Computed values

a free-standing (01-12) film of 4 cation layers cut from α (corundum, R-3c) Ga2O3, indexed on a 5.0 × 5.0 × 13.4 Å cell, bare
functional: r2SCAN+rVV10
remark: not checked against measurements
surface stress component parallel to the 4.99 Å lattice vector (positive = tensile): -0.56 N/m
in-plane surface stress normal to the 4.99 Å lattice vector (positive = tensile): 1.25 N/m
abs. shear surface stress (along the 4.99 Å cell axis): 0.00 N/m